Simulation summary

Calculations on InP (Hg knock-on, strain −2.5%) with PBEsol Born-Oppenheimer dynamics yield a threshold displacement energy (TDE) of 5.83 eV. With VASP (LDA), we obtain for GaP (Cd knock-on, strain −1%) a threshold displacement energy (TDE) of 9.94 eV, a minimum electron kinetic energy for displacement (E_min) of 373 keV, a Frenkel-pair formation energy E_FP of 4.50 eV and a barrier to recombination of 0.411 eV. Calculations on GaP (In knock-on, strain −1%) with VASP (LDA) yield a threshold displacement energy (TDE) of 13.5 eV, a Frenkel-pair formation energy E_FP of 5.90 eV, a barrier to recombination of 0.419 eV and a relaxation volume Ω_rel of the pair of -5.34 Å³. With VASP (LDA), we obtain for GaAs with one In atom knocked off its site a threshold displacement energy (TDE) of 11.0 eV, a minimum electron kinetic energy for displacement (E_min) of 409 keV, a Frenkel-pair formation energy E_FP of 4.69 eV and a relaxation volume Ω_rel of the pair of -5.06 Å³. Calculations on GaAs (Cd knock-on, strain −1%) with VASP (LDA) yield a threshold displacement energy (TDE) of 8.49 eV, a barrier to recombination of 0.380 eV and a relaxation volume Ω_rel of the pair of -9.58 Å³. Calculations on GaAs (Tl knock-on, strain −2.5%) with VASP (LDA) yield a threshold displacement energy (TDE) of 13.4 eV, a minimum electron kinetic energy for displacement (E_min) of 728 keV, a Frenkel-pair formation energy E_FP of 4.97 eV and a relaxation volume Ω_rel of the pair of -7.45 Å³. With VASP (LDA), we obtain for AlP (Ga knock-on, strain −1%) a threshold displacement energy (TDE) of 9.74 eV, a Frenkel-pair formation energy E_FP of 5.73 eV, a barrier to recombination of 0.527 eV and a relaxation volume Ω_rel of the pair of -5.37 Å³. Calculations on GaAs (Ga knock-on, strain +1%) with VASP (LDA) yield a threshold displacement energy (TDE) of 7.57 eV, a barrier to recombination of 0.318 eV and a relaxation volume Ω_rel of the pair of -1.10 Å³. With VASP (LDA), we obtain for SiC (Ge knock-on, strain +2.5%) a threshold displacement energy (TDE) of 25.2 eV, a minimum electron kinetic energy for displacement (E_min) of 544 keV, a Frenkel-pair formation energy E_FP of 14.8 eV and a barrier to recombination of 0.386 eV. With VASP (LDA), we obtain for GaP (Al knock-on, strain +1%) a threshold displacement energy (TDE) of 8.99 eV, a Frenkel-pair formation energy E_FP of 5.01 eV, a barrier to recombination of 0.496 eV and a relaxation volume Ω_rel of the pair of -2.39 Å³. Calculations on Al knocked out of GaAs at −2% strain with VASP (LDA) yield a threshold displacement energy (TDE) of 8.50 eV, a Frenkel-pair formation energy E_FP of 4.09 eV, a barrier to recombination of 0.482 eV and a relaxation volume Ω_rel of the pair of -8.19 Å³. With VASP (LDA), we obtain for GaP (Tl knock-on, strain −1.72%) a threshold displacement energy (TDE) of 15.3 eV, a minimum electron kinetic energy for displacement (E_min) of 801 keV, a Frenkel-pair formation energy E_FP of 6.44 eV and a relaxation volume Ω_rel of the pair of -5.31 Å³. With VASP (LDA), we obtain for GaP (Hg knock-on, strain −1%) a threshold displacement energy (TDE) of 11.0 eV, a Frenkel-pair formation energy E_FP of 5.02 eV, a barrier to recombination of 0.145 eV and a relaxation volume Ω_rel of the pair of -5.52 Å³. With VASP (LDA), we obtain for Si knocked out of GaAs at −1% strain a threshold displacement energy (TDE) of 8.48 eV, a Frenkel-pair formation energy E_FP of 4.74 eV, a barrier to recombination of 0.786 eV and a relaxation volume Ω_rel of the pair of -2.15 Å³. With VASP (LDA), we obtain for AlSb (Hg knock-on, strain −2%) a threshold displacement energy (TDE) of 6.41 eV, a minimum electron kinetic energy for displacement (E_min) of 416 keV, a barrier to recombination of 0.132 eV and a relaxation volume Ω_rel of the pair of -19.0 Å³.